Simulation summary

compound, space group, system, theory, remark, result
O vacancy with added OH near the interface of SiO2 on Si0.75Ge0.25(001) strained to Si, -, "within Si0.75Ge0.25, 0.3 Å from interface no. 1", r2SCAN meta-GGA, one site in one model; this method missed its lab check, "O–H bond length in charge state +1 0.984 Å; ν̃_harm(O-H), charge state +1 3435 cm-1; anharmonic O-H stretch vibration wavenumber, q = +1 3205 cm-1; harmonic O-D stretch wavenumber at charge state +1 2501 cm-1; anharmonic O-D LVM wavenumber, q = +1 2379 cm-1"
non-crystalline In–Ga–Zn oxide with [In]:[Ga]:[Zn] = 3:2:1, -, "O atom (neighbours Ga at 1.85 Å (which has 4 O), Zn at 1.95 Å (4 O), In at 2.23 Å (5 O); 2.53 Å from the defect) at interstitial H (charge -1; as H on metal; nearest metals In at 1.8 Å, Zn at 2.1 Å, Ga at 2.7 Å, Zn at 3.1 Å and Ga at 3.5 Å)", r2SCAN ΔSCF, "not checked against measurements; a learned potential made the glass; usually not the lowest form at this charge; without the cell's charged background, about 0.2 eV higher per unit of positive charge", O 1s core-level binding energy shift relative to the O average in the defect-free film -0.38 eV
amorphous SiO2 with 4.1 F per nm², -, "etch step (*O)2SiF2 + H2O(g) → (*O)SiF2(OH) + *OH (H2O breaking the Si-O back bond; once the site has reacted with 1 HF), at the Si that starts bonded to F at 1.56, F at 1.57, O at 1.60 and O at 1.60 Å, whose 1.60 Å bond breaks, 1.45 nm² cell", transition-state theory on HSE06-D3(BJ)//r2SCAN+rVV10, "r2SCAN+rVV10 missed its lab check on barriers; one patch of a glass that a learned potential made; one site of one small amorphous model; the surface is metastable, as it has a lower form", log10 of the rate of passage through the TS in s⁻¹ per free site from the gas-phase reactant at 1 Torr and 25 °C -10.5; log10 of the rate of passage through the TS in s⁻¹ per free site from the gas-phase reactant at 1 Torr and 250 °C -5.2; log10 of the rate of passage through the TS in s⁻¹ per free site from the gas-phase reactant at 1 Torr and 600 °C -2.2; log10(k/s⁻¹) for barrier crossing from the adsorbed state at 25 °C -5.8; log10(k/s⁻¹) for barrier crossing from the adsorbed state at 250 °C 1.9; log10(k/s⁻¹) for barrier crossing from the adsorbed state at 600 °C 5.9
non-crystalline In–Ga–Zn oxide with [In]:[Ga]:[Zn] = 1:2:1, -, "O atom (bonded to 1 In and 2 Ga; 3.03 Å from the defect) at interstitial H (charge -1; as a hydroxyl; nearest metals Zn at 2.5 Å, Zn at 2.5 Å, Ga at 2.6 Å, Ga at 2.6 Å and Ga at 2.9 Å)", HSE06 on r2SCAN geometries, "such values missed their lab check; a learned potential made the glass; metals trap two of the electrons, and in HSE06 such forms are almost never as stable as charge +1; includes a lasting rearrangement of the glass", ¹⁷O quadrupole coupling constant (C_Q) -4.78 MHz
insertion reaction RuCl2(CO)3 + SiF2 → Ru(SiClF2)Cl(CO)3 in the gas phase, -, -, ωB97M-V//ωB97X-D3(BJ) (ωB97X-V for some structures), -, Eckart tunneling correction factor for the highest transition state at 100 °C 1; Eckart tunneling correction factor for the highest transition state at 200 °C 1; Eckart tunneling correction factor for the highest transition state at 300 °C 1; Eckart tunneling correction factor for the highest transition state at 400 °C 1
gaseous BMe2(Me-amd), -, "name: (N,N'-dimethylacetamidinato)dimethylborane", r2SCAN-D4//ωB97X-D3(BJ), not checked against measurements, vertical IE 7.78 eV; adiabatic IP 7.43 eV
amorphous InGaO_x (In/Ga = 1/2), -, hydroxyl's O at interstitial H (charge +1), LAK ΔSCF on r2SCAN geometries, "a learned potential made the glass; without the cell's charged background, about 0.2 eV higher per unit of positive charge; some sites aren't minima in HSE06; some sites include a lasting rearrangement of the glass", "average O 1s binding energy shift of 32 sites with respect to the O average in the defect-free film 1.43 eV; O 1s chemical shift with respect to the average O 1s binding energy in the defect-free film, lowest of 32 sites 0.72 eV; highest O 1s core-level shift among 32 sites, relative to the mean O 1s binding energy of the defect-free film 2.51 eV; O 1s ⟨ΔEb⟩ over the 7 sites with bonds to 2 Ga (zero at the mean O binding energy of the film without defects) 1.71 eV; chemical shift of the O 1s binding energy with respect to its average in the defect-free film, averaged over the 7 O atoms bound to 2 In and 1 Ga 1.33 eV; chemical shift of the O 1s binding energy with respect to its average in the defect-free film, averaged over the 10 O atoms bound to 1 In and 1 Ga 1.43 eV"
monoclinic ordered Ga0.125Al0.875N, Cm, "Ag substituting for Ga (Ag_{Ga}), alloy with ordered site occupancies", HSE06 hybrid DFT, -, "closest silver–nitrogen distance, charge state +1 2.12 Å; displacement of Ag from the lattice site in charge state +1 0.01 Å; closest silver–nitrogen distance, charge state 0 2.12 Å; displacement of Ag from the lattice site in charge state 0 0.09 Å; closest silver–nitrogen distance, charge state -1 2.14 Å; displacement of Ag from the lattice site in charge state -1 0.02 Å"
amorphous GaZnO_x (Ga/Zn = 2/1), -, "Ga atom (bonded to 4 O at 1.81 to 1.86 Å), defect-free quenched configuration #7", LAK on r2SCAN geometries, "such values missed their lab check; a learned potential made the glass; the sign means little, as η is near 1", ⁷¹Ga quadrupole coupling constant (C_Q) -10.5 MHz
bixbyite In2O3, Ia-3, "H–C defect pair (H_{i}–C_{O}), total magnetization (μB): 1 for q = +2, 0 for q = +1", DD-r2SCAN, it has rearranged away from the named sites; one charge is never the lowest (negative U), (+1/+2) defect level above the top of the valence band 2.68 eV; (+1/+2) defect level below the bottom of the conduction band 0.84 eV
non-crystalline In–Ga–Zn oxide with [In]:[Ga]:[Zn] = 2:3:1, -, "O atom (neighbours In at 2.10 Å (which has 5 O), In at 2.13 Å (5 O), In at 2.22 Å (6 O), In at 2.31 Å (6 O)), quenched structure 2, no defects, broadening of 1 eV, energy axis shifted so the ZnO peak matches experiment", r2SCAN with half a core hole, not checked against measurements; a learned potential made the glass, O K-edge σ_abs at peak 1 of 4 1.05 Mb; X-ray absorption cross-section σ at the 2nd of 4 O K-edge peaks 1.11 Mb; peak absorption cross section σ_peak at the oxygen K edge (3rd peak out of 4) 1.17 Mb; oxygen K-edge X-ray absorption cross section at peak 4 of 4 0.43 Mb
Si2H6(ads) → 2 SiH3(ads) on Rh(211) with 5.6 preadsorbed Cl atoms per nm², -, supercell area of 1.07 nm², rev-vdW-DF2, "not checked against measurements; an adsorbed state may be short-lived; only a state on top of the layer, and a chemisorbed one may have been missed; it may split as it lands", reaction energy with each species adsorbed separately -3.98 eV
CH2CH* → CH2C* + H* on Ir(100), -, -, rev-vdW-DF2, -, "C-H bond length in the transition state (breaking bond) 1.51 Å; transition-state imaginary-mode wavenumber with immobile slab atoms, sign dropped 740 cm-1; net Bader charge of the adsorbate at the transition state -0.30 e; zero-point energy correction to the forward activation energy -0.08 eV"
pristine monoclinic HfO2(001), -, "Si atom (bonded to 4 Cl, and to 2 O of the surface) of intact adsorbed SiCl4, surface concentration Γ = 0.95 nm⁻²", r2SCAN+rVV10, "the surface is metastable, as it has a lower form; at best metastable, as a reacted form is lower", min. Si-Cl bond distance 2.15 Å; maximum bond distance r_max(Si–Cl) 2.34 Å; closest Si–O contact distance to the surface 1.79 Å; Si-O bond length to surface (max) 1.81 Å; height z (z = 0 at the top heavy atom of the adsorbate-free surface) 1.2 Å
hexagonal gallium nitride (GaN), P63mc, "PKA on the N sublattice, wurtzite phase, primary knock-on atom with 4 Ga nearest neighbors, 192-atom simulation cell, T = 0 K, initial velocity along [0.11 0.08 -0.19 -1], 10° from the vector to a nearest neighbor, aimed 0.3 Å wide of the Ga atom 1.9 Å ahead, one 32.6 eV recoil event", HSE06 on r2SCAN geometries, not checked against measurements, total formation energy of the relaxed residual defects 8.04 eV
PtSSe (S-Pt-Se from the bottom) on GaS bilayer in AbbA CaB stacking, -, "stacking sequence read from the bottom up, capital letters denote anions, lattice-matched by strain", rev-vdW-DF2 with spin-orbit coupling, not checked against measurements, "valence band edge vs. the vacuum level above the top surface (at 0.25 of the way along Γ→K) -5.347 eV; layer-resolved VBM weight (layer 1, numbered bottom to top) 38 %; layer-resolved VBM weight (layer 2, numbered bottom to top) 62 %; conduction band edge at a fraction 0.76 of the path from Γ to K with respect to the vacuum level above the slab -4.327 eV; fraction of the CBM state localized on layer 1 from the bottom 1 %; fraction of the CBM state localized on layer 2 from the bottom 99 %"
zinc oxide (ZnO), -, "Mg–Al defect pair (Mg_{Zn}–Al_{Zn}), charge +1, Cs symmetry, atom: the defect's Al, with 4 O as neighbours", r2SCAN meta-GGA, -, "highest local vibrational mode (LVM) frequency with only this atom allowed to move 507 cm-1; middle principal Einstein frequency of the atom with the rest of the lattice held fixed 505 cm-1; ν̃_E (softest axis, all other atoms fixed) 491 cm-1"
trigonal tantalum carbide (Ta2C), P-3m1, "Os diffusing by the vacancy mechanism, substitutional on the Ta site, paired with V_Ta", RPBE on r2SCAN geometries, the same calculation in r2SCAN missed its lab check, extrinsic diffusion activation energy (fixed vacancy concentration) 2.71 eV
amorphous Ga2O3, -, "Ga atom (bonded to 4 O; 3.85 Å from the defect) at an O vacancy (charge +2; the missing O was bonded to 3 Ga; nearest metals Ga at 1.9 Å, Ga at 2.4 Å, Ga at 2.7 Å, Ga at 3.0 Å and Ga at 3.2 Å)", r2SCAN meta-GGA, such values missed their lab check; a learned potential made the glass, ⁷¹Ga quadrupole coupling constant (C_Q) 14.5 MHz; electric field gradient asymmetry parameter 0.80
formation of [Co(C3H4N2)(OH)(H2O)4]²⁺ from [Co(H2O)6]³⁺ and C3H3N2⁻ in aqueous solution with release of H2O, -, "ligand, in any protonation state: imidazole", PBE0-D3(BJ)/SMD//B3LYP-D4 with no outer waters, the same calculation in ωB97M-V/SMD missed its lab check; the method's mean absolute error on like measurements is 10.0 log units, log10 K_assoc at T = 25 °C 33.8
cubic ordered Mg0.25Zn0.75Se, P-43m, "As substituting for Mg (As_{Mg}), chemically ordered alloy, elemental reservoirs (Δμi = 0 for all species)", HSE06 hybrid DFT, not checked against measurements, defect formation enthalpy with the Fermi energy at midgap 4.00 eV; defect charge state q (EF at midgap) 1 e; E_form at the VBM (q = +2) 2.31 eV; E_form at the VBM (q = +1) 2.68 eV; E_form at the VBM (q = 0) 4.59 eV; E_form at the VBM (q = -1) 6.89 eV
non-crystalline In–Ga–Zn oxide with [In]:[Ga]:[Zn] = 4:1:1, -, "In atom (bonded to 5 O; 3.82 Å from the defect) at an O vacancy holding one H (charge -1; as H on metal; the missing O was bonded to 3 In; nearest metals In at 2.0 Å, In at 2.1 Å, In at 2.3 Å, In at 3.1 Å and In at 3.3 Å)", r2SCAN meta-GGA, "not checked against measurements; a learned potential made the glass; metals trap two of the electrons, and in HSE06 such forms are almost never as stable as charge +1; includes a lasting rearrangement of the glass; without the cell's charged background, about 0.2 eV higher per unit of positive charge; with the core hole its sign may differ", initial-state In 1s binding energy relative to the average for indium in the defect-free film -0.25 eV; initial-state indium 1s core-electron binding energy minus that of the same atom without the defect -0.45 eV
HfSi2, Cmcm, "free-standing 0.47 nm thick (110) film, 8 atomic layers, both faces Si-terminated and cut 0.38 Å above the next Si layer", r2SCAN meta-GGA, not checked against measurements, "E − E_bulk per atom (0 K, μ of excess atoms set to that of diamond-cubic Si) 0.719 eV per atom; 0 K surface excess energy per nominal area with a diamond-cubic silicon reservoir for off-stoichiometric atoms 1.68 J m⁻²"
gas-phase oxidative addition Ru(PhEt) + HF → RuH(PhEt)F, -, PhEt: ethylbenzene, transition-state theory with Eckart tunneling on ωB97M-V//ωB97X-D3(BJ) (ωB97X-V for some structures), "this method missed its lab check on rates; needs a change of spin, so may be far slower; may be far slower at low pressure; a path in another spin may be far faster", log10 of the per-collision reaction probability at 100 °C for the triplet pathway in the high-pressure limit -7.6; log10 of the per-collision reaction probability at 200 °C for the triplet pathway in the high-pressure limit -6.7; log10 of the per-collision reaction probability at 300 °C for the triplet pathway in the high-pressure limit -6.1; log10 of the per-collision reaction probability at 400 °C for the triplet pathway in the high-pressure limit -5.7